DFT results

| compound | space group | case | functional | remark | result |
|---|---|---|---|---|---|
| TaN | P6̄m2 | isolated 0.72 nm thick (0001) slab, 5 atomic layers, both faces Ta-terminated | RPBE on rescaled r²SCAN geometries | this method missed its lab check on elements' work functions | work function Φ 4.97 eV |
| initially bare Pt(111), after adsorbing 30.0 H per nm² | - | 0.80 nm² cell | r²SCAN+rVV10 | a rebuilt layer, which a real surface needn't reach; r2SCAN+rVV10's magnetism here may be an artefact; this method missed its lab check on level shifts | WF 5.07 eV; shift in work function (ΔΦ) caused by the surface modification -0.73 eV |
| pseudomorphic V/Ta(110) | - | 1 monolayer | r²SCAN+rVV10 | - | WF 3.59 eV; shortest adlayer–Ta(substrate) interatomic distance, first adlayer 2.62 Å; net atomic charge from Bader analysis, per first-layer atom 0.12 e; unsigned Hirshfeld spin moment per atom in the outermost layer 2.29 Bohr magnetons; top-layer εd relative to EF 0.69 eV |
| NH adlayer on the Mo/Si-terminated (110) surface of tetragonal MoSi₂ | - | 1.25 nm² cell | rev-vdW-DF2 | the surface itself rearranges; at best metastable in rev-vdW-DF2; may be far too high, as forms that rebuild the surface were set aside | Φ at 13.6 adsorbates per nm² 3.84 eV; mean Bader charge per adsorbate at 13.6 per nm² -1.41 e; Φ at 15.2 adsorbates per nm² 3.87 eV; mean Bader charge per adsorbate at 15.2 per nm² -1.37 e |
| adlayer of acac on Si-terminated PtSi(011) (axes b < a < c) | - | 1.58 nm² cell, acac: acetylacetonate | rev-vdW-DF2 | the surface itself rearranges; a forced packing, past saturation | Φ at 5.1 adsorbates per nm² 3.98 eV; mean Bader charge per adsorbate at 5.1 per nm² -0.86 e |
| Cu | Fm3̄m | isolated 1.24 nm thick (111) slab, 6 atomic layers, with 9 O atoms/nm² adsorbed in an ordered layer on the top face | r²SCAN | this method missed its lab check on elements' work functions; magnetic here, unlike the bulk, perhaps spuriously | average work function of the top and bottom surfaces 5.80 eV |
| pseudomorphic Al/Ag(110) | - | 1 monolayer | r²SCAN+rVV10 | - | WF 4.25 eV; shortest adlayer–Ag(substrate) interatomic distance, first adlayer 2.68 Å; net atomic charge from Bader analysis, per first-layer atom 0.80 e; unsigned Hirshfeld spin moment per atom in the outermost layer 0.00 Bohr magnetons |
| pseudomorphic Pd/Nb(100) | - | 1 monolayer | r²SCAN+rVV10 | - | WF 4.51 eV; shortest adlayer–Nb(substrate) interatomic distance, first adlayer 2.73 Å; net atomic charge from Bader analysis, per first-layer atom -0.77 e; unsigned Hirshfeld spin moment per atom in the outermost layer 0.00 Bohr magnetons; top-layer εd relative to EF -2.80 eV |
| ZrN | Fm3̄m | isolated 1.83 nm thick (100) slab, 8 atomic layers | RPBE on rescaled r²SCAN geometries | this method missed its lab check on elements' work functions | work function Φ 2.13 eV |
| Al | Fm3̄m | isolated 0.71 nm thick (110) slab, 5 atomic layers | r²SCAN | this method missed its lab check on elements' work functions | work function Φ 3.99 eV |
| an adlayer of atomic Cl on Al/Sc-terminated Al3Sc(111) | - | 1.16 nm² cell | rev-vdW-DF2 | - | Φ at 6.9 adsorbates per nm² 4.94 eV; mean Bader charge per adsorbate at 6.9 per nm² -0.80 e; Φ at 8.6 adsorbates per nm² 5.18 eV; mean Bader charge per adsorbate at 8.6 per nm² -0.77 e; Φ at 10.3 adsorbates per nm² 5.23 eV; mean Bader charge per adsorbate at 10.3 per nm² -0.77 e |
| Ru | P6₃/mmc | isolated 2.99 nm thick (0001) slab, 14 atomic layers | r²SCAN | this method missed its lab check on elements' work functions | work function Φ 4.98 eV |
| one Mn atom on free-standing pristine monolayer 1T-TiS2 | - | where it lands, in a periodic sheet of 48 atoms | r²SCAN+rVV10 | - | work function on the adatom side of the sheet 5.11 eV |
| BH overlayer on Mo(110) | - | 1.12 nm² cell | rev-vdW-DF2 | at best metastable in rev-vdW-DF2 | Φ at 23.2 adsorbates per nm² 4.62 eV; mean Bader charge per adsorbate at 23.2 per nm² -0.24 e |
| pseudomorphic Zr on monolayer MoS2 | - | 3 monolayers | r²SCAN+rVV10 | - | WF 4.15 eV; shortest adlayer–S(substrate) interatomic distance, first adlayer 2.58 Å; unsigned Hirshfeld spin moment per atom in the outermost layer 0.83 Bohr magnetons; top-layer εd relative to EF 1.46 eV |
| Br-adsorbed NiSi(010) (14.2 atoms/nm² on the bare surface, Pnma setting with b shortest) | - | 1.13 nm² cell | r²SCAN+rVV10 | a rebuilt layer, which a real surface needn't reach; the starting surface has a lower form | WF 5.74 eV; shift in work function (ΔΦ) caused by the surface modification 0.96 eV |